{"formula": "TaPtCuZn", "sg": "F-43m", "case": "(110) surface, 13.0 Å film", "xc": "r2SCAN+D3(BJ)-ATM+SOC", "density of states within about 0.2 eV of the Fermi level [states/eV per atom]": 0.547}
{"formula": "Ni₂IrLa", "sg": "R3m", "case": "(11-20) facet, 6.3 Å film", "xc": "r²SCAN", "density of states within about 0.2 eV of the Fermi level [states/eV per atom]": 0.901}
{"formula": "Sn₂Se₃", "sg": "R-3m", "case": "nanosheet, 1 layer", "xc": "HSE06+D3(BJ)", "density of states within about 0.2 eV of the Fermi level [states/eV per atom]": 0.279}
{"formula": "PdV₅", "sg": "C2/m", "case": "(010) facet, 9.1 Å film", "xc": "HISS", "density of states within about 0.2 eV of the Fermi level [states/eV per atom]": 0.640}
{"formula": "AlTa₂", "sg": "I4₁/amd", "case": "(001) facet, 19.4 Å film", "xc": "rev-vdW-DF2", "density of states within about 0.2 eV of the Fermi level [states/eV per atom]": 0.572}
{"formula": "Al₅Ni₃PtIr", "sg": "P4mm", "case": "(110) facet, 6.2 Å film", "xc": "GGA-PBEsol", "remark": "doubtful", "density of states within about 0.2 eV of the Fermi level [states/eV per atom]": 0.429}
{"formula": "Co₂Fe₇", "sg": "P-3m1", "case": "(10-10) facet, 6.9 Å film", "xc": "r²SCAN", "density of states within about 0.2 eV of the Fermi level [states/eV per atom]": 0.584, "spin polarisation near the Fermi level [%]": -53.21, "largest spin moment on one atom [μB]": 3.111}
{"formula": "SnAgPd₄", "sg": "C2/m", "case": "(100) facet, 16.8 Å film", "xc": "GGA-PBEsol", "density of states within about 0.2 eV of the Fermi level [states/eV per atom]": 0.476}
{"formula": "ordered Ba₀.₅Ca₀.₅", "sg": "P4/nmm", "xc": "MS0", "density of states within about 0.2 eV of the Fermi level [states/eV per atom]": 0.875, "mean Fermi velocity [10⁵ m/s]": 2.403}
{"formula": "Cu₅Pt₄", "sg": "I4/mmm", "case": "(100) facet, 11.8 Å film", "xc": "GGA-PBEsol", "density of states within about 0.2 eV of the Fermi level [states/eV per atom]": 0.742}
{"formula": "CuAuNi₂", "sg": "I-4m2", "case": "(100) facet, 7.3 Å film", "xc": "LDA", "density of states within about 0.2 eV of the Fermi level [states/eV per atom]": 1.364, "spin polarisation near the Fermi level [%]": -68.64, "largest spin moment on one atom [μB]": 0.549}
{"formula": "Ta₃HfC₂As₂", "sg": "P3m1", "xc": "HISS", "density of states within about 0.2 eV of the Fermi level [states/eV per atom]": 0.202}
{"formula": "Ir₆Nb₇", "sg": "R-3m", "case": "(10-11) facet, 8.9 Å film", "xc": "HSE06", "density of states within about 0.2 eV of the Fermi level [states/eV per atom]": 0.727}
{"formula": "Mo₂W₃Ta₂", "sg": "R-3m", "case": "(0001) facet, 12.9 Å film", "xc": "LDA", "density of states within about 0.2 eV of the Fermi level [states/eV per atom]": 0.846}
{"formula": "MAX-phase GaMo₂C", "case": "(10-10) facet, 7.9 Å film", "xc": "HISS", "density of states within about 0.2 eV of the Fermi level [states/eV per atom]": 0.486}
{"formula": "Cu₂La₃", "sg": "I4/mmm", "case": "(101) facet, 10.7 Å film", "xc": "TASK", "density of states within about 0.2 eV of the Fermi level [states/eV per atom]": 0.694}